First-principles data

Within PET-OMat-S (machine-learned potential), Cu3La3Sb4 in #220 is found to have a V/N of 24 Å³/atom.
Nb2MoSe4Te2 in P3m1 was studied in TM, where its density of states N(E) averaged over approximately EF ± 0.2 eV equals 0.800 states/eV per atom.
CaSr3O4 in #65 was studied in DFT (PBEsol), where its calculated Eg equals 3.1 eV.
AuCdF5 in #2 (ε_biax = -1.5% in the (001) plane) was studied in DFT (PBEsol), where its V/N equals 16 Å³/atom.